LaY2In3Se6 [#15] by HSE06 → calculated bandgap energy 1.45 eV
GeIrF6 [#147] by r²SCAN → calculated bandgap energy 0.00 eV
Sn3SeTe2 [#139], P = 3 GPa by HSE03 → calculated bandgap energy 0.00 eV
Pb3CdSnTe5 [#160], R3m ordering, 21% unlike pairs by PBEsol → calculated bandgap energy 0.26 eV
TiPt3Li2 [#65] by HISS+SOC → calculated bandgap energy 0.00 eV
Rb2PbTe2 [Ibam] by HSE06 → calculated bandgap energy 1.92 eV
CdHfSi2O7 [#5] by optB86b-vdW → calculated bandgap energy 3.73 eV
RbCuScF6 [#149] by HSE06 → calculated bandgap energy 0.00 eV